Computed values

amorphous InGaZnO4 generated with a cooling rate of 3 K/ps, O atom (bonded to 1 In and 2 Ga at 1.84 to 2.28 Å), undefected host, quenched structure no. 5 | DFT (r2SCAN) (remark: such values missed their lab check; a learned potential made the glass) | C_Q(¹⁷O): 4.50 MHz | asymmetry parameter η of the electric field gradient tensor: 0.40